Task: estimate the r2SCAN result for CaLa3Ag4 [P4/mmm].
Answer: wavelength of the dip in R(λ) 620 nm and R_min at the reflectivity dip 50 %

Q: What does r2SCAN give for YScCu2 [P4/mmm]?
A: The wavelength of the dip in R(λ) is 410 nm and the R_min at the reflectivity dip is 32 %.

Task: estimate the r2SCAN result for Sr3Au2In3 [Cmcm].
Answer: wavelength of the dip in R(λ) 410 nm and R_min at the reflectivity dip 44 %

Task: estimate the r2SCAN result for Hf3Pd3Al2 [P63/mcm].
Answer: wavelength of the dip in R(λ) 630 nm and R_min at the reflectivity dip 51 %

Task: estimate the r2SCAN result for MnFe2 [I41/amd].
Answer: wavelength of the dip in R(λ) 440 nm and R_min at the reflectivity dip 52 %

Q: What does r2SCAN give for Sr2Pd4SnAs3 [P-4m2]?
A: The wavelength of the dip in R(λ) is 440 nm and the R_min at the reflectivity dip is 21 %.

Q: What does r2SCAN give for Ti2ReHg [P4/mmm]?
A: The wavelength of the dip in R(λ) is 560 nm and the R_min at the reflectivity dip is 47 %.

Task: estimate the r²SCAN+rVV10 result for La6In2ON [Fm-3m].
Answer: wavelength of the dip in R(λ) 520 nm and R_min at the reflectivity dip 51 %

Task: estimate the r2SCAN result for Mg3Ir4Si [I4/mmm].
Answer: wavelength of the dip in R(λ) 680 nm and R_min at the reflectivity dip 42 %

Q: What does r2SCAN give for Sc2IrZn [P4/mmm]?
A: The wavelength of the dip in R(λ) is 390 nm and the R_min at the reflectivity dip is 34 %.

Q: What does r2SCAN give for CmO2 [Fm-3m]?
A: The wavelength of the dip in R(λ) is 440 nm and the R_min at the reflectivity dip is 8 %.

Q: What does r2SCAN give for CoFeN2 [R3m]?
A: The wavelength of the dip in R(λ) is 480 nm and the R_min at the reflectivity dip is 49 %.

Q: What does r2SCAN give for Ni3AuC [Pm-3m]?
A: The wavelength of the dip in R(λ) is 740 nm and the R_min at the reflectivity dip is 53 %.

Task: estimate the r2SCAN result for La2Cu6P5 [I4/mmm].
Answer: wavelength of the dip in R(λ) 580 nm and R_min at the reflectivity dip 38 %

Q: What does r2SCAN give for LaAu2Sn [Fm-3m]?
A: The wavelength of the dip in R(λ) is 440 nm and the R_min at the reflectivity dip is 37 %.

Task: estimate the r2SCAN result for Sc6Rh5In [Immm].
Answer: wavelength of the dip in R(λ) 490 nm and R_min at the reflectivity dip 29 %